Computed values

With PET-OMat-S (machine-learned potential), we obtain for hafnium nitride (Hf3N) (space group No. 182) a Hill shear modulus of 74.01 GPa, a modulus of elasticity (Hill average) of 188.7 GPa, a second-order elastic constant C11 of 226.9 GPa, a second-order elastic constant C12 of 102.5 GPa, a second-order elastic constant C13 of 84.71 GPa and a second-order elastic constant C33 of 259.8 GPa.
With HSE, we obtain for CsLi2Cl2I (space group No. 11) (remark: doubtful) a hole effective mass m_h* harmonically averaged over directions of 2.946 m₀.
Calculations on LaIrAl3 (space group I4mm) (on the lattice of LaIrGa3) with SevenNet-0 (machine-learned potential) (remark: without LO-TO splitting) yield a highest phonon wavenumber at q = 0 (without LO–TO splitting) of 320 cm⁻¹.
Calculations on ordered BeSe0.25Te0.75 (space group No. 115) (at a pressure of 2 GPa) with PET-OMAD-S (machine-learned potential) yield a lowest optical-branch frequency at the BZ center (negative for an imaginary mode) of 75.75 cm⁻¹, an average lattice thermal conductivity at 300 K of 53.35 W/m-K, a basal-plane (⊥ c) lattice thermal conductivity at T = 300 K of 58.36 W/m-K, a c-axis phonon thermal conductivity κ_ph at T = 300 K of 43.33 W/m-K and an average lattice thermal conductivity of the isotopically pure crystal at 300 K of 77.10 W/m-K.
Calculations on PtB (space group P-3m1) with r²SCAN yield a second-order elastic constant C33 of 437.2 GPa, a second-order elastic constant C44 of 73.59 GPa, an isotropic Poisson ratio (VRH) of 0.343, a longitudinal sound velocity v_l (polycrystalline) of 4.605 km s⁻¹, a polycrystalline transverse sound velocity of 2.252 km s⁻¹ and an elastic Debye temperature θ_D of 332.3 K.
With HSE, we obtain for Be2Si2P3As (space group No. 5) a formation energy per atom of -0.4 eV atom⁻¹.
With HSE, we obtain for intermetallic HfCuZn6 (space group No. 123) a formation energy per atom of -0.1 eV atom⁻¹.
With r2SCAN+SOC, we obtain for intermetallic TiZr2Pt (space group No. 40) an average volume per atom of 19 Å3/atom.
With r²SCAN, we obtain for tetragonal LaVO4 (space group I41/amd) (at 1.5 GPa) a total (electronic + ionic) dielectric constant of 12.
With DFT-LDA, we obtain for barium cobalt iridium oxide (BaCoIrO6) (space group No. 149) an electronic DOS in a window of about ±0.4 eV centered on the Fermi energy of 0.587 states/eV per atom, a mixing energy relative to BaIr2O6 and BaCo2O6 in the P-31m structure of -56.15 meV atom⁻¹, a Hill shear modulus of 39.00 GPa, a modulus of elasticity (Hill average) of 104.5 GPa, a maximum phonon frequency at Γ (simulation cell) of 727.9 cm⁻¹ and an isotropic Poisson ratio (VRH) of 0.340.
Calculations on Fe2As2O7 (space group No. 12) with HSE (remark: doubtful: it relaxed to a cell whose proportions differ from the given one's by over 8%) yield a computed band gap of 2.1 eV.
Calculations on La4GaPS2 (space group No. 10) with r2SCAN+SOC yield a formation energy per atom of -1.8 eV atom⁻¹.
With GGA-PBEsol, we obtain for calcium ruthenium arsenide (CaRu2As2) (space group No. 139) a c-axis resistivity scaling figure of merit (ρ_0λ) of 14.26 10⁻¹⁶ Ω m².
Calculations on intermetallic HfMnRuRh (space group No. 216) with r²SCAN yield an a-axis length of 6.275 Å, a density ρ of 11.76 g/cm^3 and a mean nearest-neighbour distance of 2.717 Å.
Calculations on intermetallic YTiRu2 (space group No. 123) with r2SCAN+D3(BJ) yield an electronic DOS in a window of about ±0.2 eV centered on the Fermi energy of 0.414 states/eV per atom, an average electron speed at the Fermi level of 6.692 10⁵ m/s, a polarization-averaged intraband plasma energy of 5.765 eV, a free-carrier plasma energy in the ab plane of 5.873 eV, a free-carrier plasma energy in the c direction of 5.544 eV and a mean ρ_0 × λ over crystal directions of 11.21 10⁻¹⁶ Ω m².
Calculations on intermetallic PdNiIn2 (space group No. 225) with DFT-LDA yield an average volume per atom of 16 Å3/atom.
With r²SCAN, we obtain for Ti3Co2Ag3 (space group P-62m) a formation energy per atom of -0.1 eV atom⁻¹.
Calculations on lanthanum copper silicide (LaCu2Si) (space group No. 166) with HISS (remark: without LO-TO splitting) yield a highest phonon wavenumber at q = 0 (without LO–TO splitting) of 320 cm⁻¹.
With PET-OMat-S+D3(BJ) (machine-learned potential), we obtain for yttrium scandium indium nitride (YScIn2N4) (space group No. 10) a bulk modulus K of 173 GPa.
Calculations on ordered Sn0.125Ge0.125Si0.75 (space group No. 156) with HSE (remark: without LO-TO splitting) yield a highest phonon wavenumber at q = 0 (without LO–TO splitting) of 497 cm⁻¹.
Calculations on Li2CaSiS4 (space group No. 121) with TASK yield a hole effective mass m_h* harmonically averaged over directions of 0.744 m₀.
With GGA-PBEsol, we obtain for intermetallic RuPt (space group No. 129) a computed band gap of 0.0 eV.
With SevenNet-l3i5 (machine-learned potential), we obtain for BaGeTeO6 (space group No. 188) an average volume per atom of 15 Å3/atom.
With M06-2X, we obtain for magnesium carbide (MgC2) (space group No. 136) (ε_biax = +1% in the (001) plane, all other strains zero) a computed band gap of 6.6 eV.